Calculated properties

PBE run on GeS, 2D sheet (remark: doubtful) finished: lattice constant b = 4.496 Å
PBE run on AlRu3W3Si2 in No. 189, at 8 GPa finished: change in volume = -3.154 %
PET-OMat-S (machine-learned potential) run on NbTaC in No. 164 finished: shear modulus (Hill average) = 97.51 GPa, Young's modulus (Hill average) = 254.9 GPa, elastic constant C11 = 400.2 GPa, elastic constant C12 = 116.6 GPa, elastic constant C13 = 132.9 GPa, elastic constant C33 = 419.5 GPa
optB88-vdW run on Co3Pd2RuSi3 in No. 38 finished: density of states within about 0.2 eV of the Fermi level = 0.873 states/eV per atom, spin polarisation near the Fermi level = -31.13 %, largest spin moment on one atom = 0.796 μB
PBEsol run on AlLaO3 in No. 74 finished: computed smallest direct gap = 3.800 eV; vs experiment: AlLaO3 (perovskite, R-3c): band gap 5.6 eV
PBEsol run on KAs4O6I in No. 191, +1.5% biaxial strain in the (0001) plane, other dimensions held finished: mean electron mass = 0.36 m_e
PBE run on NiPtCoMn in No. 47 finished: density of states within about 0.2 eV of the Fermi level = 1.246 states/eV per atom, mean Fermi velocity = 2.593 10⁵ m/s, spin polarisation near the Fermi level = -3.00 %, largest spin moment on one atom = 3.110 μB
HSE06@PBE run on h-BN, +2% uniaxial strain along [1-100] finished: computed band gap = 4.7 eV; vs experiment: unstrained BN (hexagonal, P63/mmc): band gap 6.4 eV (approximate)
r2SCAN run on fluorite-type MgF2 finished: computed band gap = 7.3 eV; vs experiment: MgF2 (P42/mnm): band gap 12.0 eV
PBE+D3(BJ) run on ReMoW2S8 in No. 156, -1.6% biaxial strain in the (0001) plane finished: lattice constant a = 3.098 Å, lattice constant c = 24.27 Å, density = 7.460 g/cm³, mean distance to the nearest neighbour = 2.397 Å, shortest distance from Mo to its first shell of neighbours = 2.389 Å, longest distance from Mo to its first shell of neighbours = 2.391 Å
SevenNet-l3i5 (machine-learned potential) run on GaAlO3 in R3c, -1% uniaxial strain along [0001] (remark: without LO-TO splitting) finished: top optical phonon = 690 cm-1
MACE-MPA-0 (machine-learned potential) run on PbHfSrBaO6 in No. 216 finished: energy of formation = -2.7 eV/atom
PET-OMAD-S (machine-learned potential) run on PbAg2PAs in No. 99 (remark: without LO-TO splitting) finished: top optical phonon = 190 cm-1
PET-OMat-S (machine-learned potential) run on Ca2ZnGe3H2 in Pm, -0.8% biaxial strain in the (100) plane finished: volume = 18 Å³/atom
PBEsol run on GeSiN2O in P21, +1.5% biaxial strain in the (010) plane, other dimensions held finished: static permittivity = 7
PBEsol run on Pb4Sn2Ta2O13 in Imm2 finished: mean electron mass = 0.33 m_e